We ran HSE06+D3 on monoclinic Cu2HgGeTe2Se2 (space group C2) and found that its V/N is 24.8 A^3/atom.
We ran DFT-HSE06 on Ti4BN2 (space group Cmcm) and found that its theoretical bandgap is 0.00 eV.
We ran the study of a defect (r²SCAN, against HSE06's band edges) on V on P's site in MgP2 (space group Pna21) and found that its E_form (mid-gap Fermi level, growth conditions favoring the defect) is 3.81 eV and its formation energy of the defect on its preferred site (Fermi level at midgap, most favourable chemical potentials) is 3.81 eV.
We ran the study of doping limits (r²SCAN, against HSE06's band edges) on tetragonal Hg3BeSe4 (space group I-42m) and found that its n-type doping limit below the conduction band minimum is -0.45 eV, its Fermi-level limit for hole doping, measured upward from the top of the valence band is -0.05 eV and its larger of the doping-limit offsets EC − E_lim(n) and E_lim(p) − EV is -0.05 eV.
We ran DFT-r2SCAN on orthorhombic Lu7Pd2Te2 (space group Imm2) and found that its shear modulus μ is 34 GPa and its Young's modulus E is 87 GPa.
We ran DFT-r2SCAN on rock-salt yttrium arsenide (space group Fm-3m) and found that its crystallographic density Dx is 5.51 g cm⁻³, its formation energy with respect to competing phases is -292 meV atom⁻¹, its cohesive energy per atom is 5.31 eV per atom and its DOS(EF) is 0.08 per eV per atom. Experimentally, it has a density of 5.59 g/cm³ (cubic) and a cohesive energy of 1043 kJ/mol (heats of formation).
We ran DFT-r2SCAN on triclinic NiGa7Si8O28 (space group P1) and found that its enthalpy of formation is -2.48 eV per atom.
We ran DFT-r2SCAN on cubic Fe5Co3 (space group Im-3m) and found that its max. atomic moment is 2.96 μB, its saturation magnetization is 2.43 T, its spin polarization ratio at the Fermi energy (absolute value) is 9 % and its FM stabilisation energy against the most favourable competing order is 219 meV per magnetic atom.
We ran DFT-r2SCAN on monoclinic AgSi31 (space group Cm) and found that its magnetic moment is 0.00 Bohr magnetons per atom.
When orthorhombic thallium metavanadate (TlVO3) (space group Pbcm) is calculated with an optimally tuned hybrid with spin-orbit coupling, the theoretical bandgap is 5.29 eV.
When La-123 (La-123) is calculated with DFT-r2SCAN, the max. atomic moment is 0.42 μB, the saturation magnetization is 0.00 T, the spin polarization ratio at the Fermi energy (absolute value) is 0.00 % and the FM stabilisation energy against the most favourable competing order is -28 meV per magnetic atom.
We ran r²SCAN+U on the (10-1) face of monoclinic BaV3O8 (space group P21/m) and found that its adsorption energy of atomic hydrogen on a surface anion is -0.42 eV.